Computed values

Formula, Symmetry, Theory, Remark, Result
Cmcm TlI(001) on I4/mmm Ba2ZrS4(001), -, r2SCAN+rVV10 with HSE06 band edges, -, barrier height for holes going from TlI to Ba2ZrS4 0.384 eV; barrier height for electrons going from Ba2ZrS4 to TlI 1.27 eV
orthorhombic MoFeP, Pnma, GGA-PBEsol, -, D_calc 8.59 g/cm³; signed distance to the hull of all other phases (positive above) -164 meV/atom; DOS at EF 0.88 per eV per atom
PrScO3(100)/GaP(110), -, r2SCAN+rVV10, -, ideal work of separation (W_sep) 1.38 J/m^2; shortest nearest-neighbor distance across the interface 1.95 angstrom; dipole potential step across the interface -1.37 eV
arsenene monolayer supported on AuAl2(111), -, r2SCAN+rVV10, -, unrelaxed separation energy per unit area 0.727 J/m^2; interlayer distance 2.53 angstrom; WF of the contact 4.49 eV; vacuum level change (sheet-covered minus bare surface) -0.222 eV
FeRh(100)/Te(10-10), -, r2SCAN+rVV10, this method failed a lab check: work of separation, ideal work of separation (W_sep) 2.58 J/m^2
"Sb2Te(0001)/Ga2AsP(100) [zincblende (110)] interface, fit 2", -, r2SCAN+rVV10 with HSE06 band edges, this method failed a lab check: a barrier's change between two metals on one substrate, electron barrier height 1.23 eV; hole barrier height 0.534 eV
P63/mmc Li3P(0001) on Pbca HfO2(010), -, r2SCAN+rVV10 with HSE06 band edges, -, barrier height for holes going from Li3P to HfO2 3.80 eV; barrier height for electrons going from HfO2 to Li3P -0.923 eV
Tl(0001) on SnO(001) (litharge structure), -, r2SCAN+rVV10, -, interfacial distance 3.23 angstrom
tetragonal YCu2Si2, I4/mmm, r²SCAN, -, D_calc 5.80 g/cm³; signed distance to the hull of all other phases (positive above) -100 meV/atom; energy of cohesion 4.88 eV atom⁻¹; DOS at EF 0.23 per eV per atom
ZrSi2(010)/orthorhombic SrZrO3(010) interface, -, r2SCAN+rVV10 with HSE06 band edges, this method failed a lab check: a barrier's change between two metals on one substrate, electron barrier height 1.09 eV; hole barrier height 4.21 eV
F-43m CdS(111)A on R-3c Cr2O3(0001), -, r2SCAN+rVV10, -, ideal work of separation (W_sep) 0.855 J/m^2; shortest nearest-neighbor distance across the interface 2.35 angstrom; dipole potential step across the interface 0.269 eV
"Al(111)/Cs2S3(010), fit 4", -, r2SCAN+rVV10, -, shortest nearest-neighbor distance across the interface 2.38 angstrom; dipole potential step across the interface 2.01 eV